First-principles data

[EAM (force field)] PtAg3 (No. 12): shear modulus (Hill average) = 43.68 GPa, Young's modulus (Hill average) = 118.6 GPa, Poisson's ratio (Hill average) = 0.358, longitudinal speed of sound in a polycrystal = 3.820 km/s, transverse speed of sound in a polycrystal = 1.796 km/s, elastic Debye temperature = 239.3 K
[MACE-MPA-0 (machine-learned potential)] Sc3Cu2Zn (No. 123), -1% axial strain in the [110] direction: lowest optical phonon at the zone centre (negative if imaginary) = 89.51 cm⁻¹
[vdW-DF-C09] NaLuPo2 (No. 166), +2.4% strain along the [11-20] axis, no transverse cell relaxation: calculated smallest direct gap = 1.502 eV
[PET-OMAD-S (machine-learned potential)] V3W5 (No. 229): bulk modulus = 252 GPa
[HSEsol] NaBiSeTe (R3m): volume = 29 Å³/atom
[r2SCAN+SOC] Au4In2Sn3BiSb2 (I-42m): formation energy = 0.0 eV/atom
[rVV10] α-oxygen, at 4.5 GPa (remark: doubtful): mean distance to the nearest neighbour = 1.225 Å, shortest distance from O to its first shell of neighbours = 1.225 Å, longest distance from O to its first shell of neighbours = 1.225 Å, change in volume = -25.55 %
[DFT-PBEsol] V2Pb (No. 139), lattice fixed to that of Ta2Pb: density of states within about 0.2 eV of the Fermi level = 0.874 states/eV per atom, mean Fermi velocity = 2.707 10⁵ m/s
[PET-OMat-S (machine-learned potential)] SrAg3Ga (No. 107): volume = 23 Å³/atom
[DFT-r2SCAN] Ti3S5Se (Cm) (remark: doubtful: it includes the strain energy of another functional's geometry): formation energy = -1.5 eV/atom
[DFT-PBEsol] ScInAl2N4 (No. 10), at 2 GPa: volume = 10 Å³/atom
[DFT-HSE06] B2PAs (No. 115), -1.5% isotropic strain within the (100) plane: lattice constant c = 4.580 Å, density = 4.333 g/cm³, mean distance to the nearest neighbour = 1.975 Å, shortest distance from As to its first shell of neighbours = 2.021 Å, longest distance from As to its first shell of neighbours = 2.036 Å, strain normal to the (100) plane = 0.422 %
[HSE06+D3] LaFClI (No. 160), +0.75% isotropic strain within the (0001) plane: calculated smallest direct gap = 4.300 eV, energy relative to the unstrained cell = 1.085 meV/atom, mean in-plane stress, positive in tension = 0.881 GPa
[SevenNet-l3i5 (machine-learned potential)] Nb5Mo3 (No. 123): volume = 17 Å³/atom
[DFT-HSE06] IrNiSi (No. 131): bulk modulus = 237 GPa
[PET-OMat-S (machine-learned potential)] HgZn2S2Se (No. 44): lowest optical phonon at the zone centre (negative if imaginary) = 33.26 cm⁻¹, mean lattice thermal conductivity at 300 K = 1.877 W/(m K), mean lattice thermal conductivity at 300 K with a single isotope of each element = 1.910 W/(m K)
[DFT-PBEsol] HfZr3N4 (Pmmm) (remark: without LO-TO splitting): highest zone-center phonon frequency = 529 cm-1
[DFT-r2SCAN] Hf2Pd2LiAg (No. 38): volume = 17 Å³/atom
[DFT-PBEsol] vacancy-ordered double perovskite Cs2SnBr6 (Fm-3m) (remark: without LO-TO splitting): highest zone-center phonon frequency = 206 cm-1; vs experiment: highest zone-centre phonon = 222 cm⁻¹ (298 K, nu3 (t1u) mode)
[DFT-r2SCAN] TiRh2 (No. 65), +1% isotropic strain within the (001) plane: volume = 14 Å³/atom
[DFT-PBEsol] Li2In2TeSe3 (C2): hole mass (harmonic mean over directions) = 0.389 m_e, shear modulus (Hill average) = 12.65 GPa, Young's modulus (Hill average) = 33.43 GPa, Poisson's ratio (Hill average) = 0.321, longitudinal speed of sound in a polycrystal = 3.223 km/s
[PET-MAD-S 1.6 (machine-learned potential)] MgLa2Y (No. 119): volume = 32 Å³/atom
[DFT-HSE06] Ta2MoIr (No. 123): calculated band gap = 0.0 eV
[B1WC] RbCeS2 (No. 166): largest spin moment on one atom = 0.981 μB